Simulation summary

[r2SCAN] yttrium oxide fluoride (P4/n), (001) slab: surface energy = 0.97 J m⁻²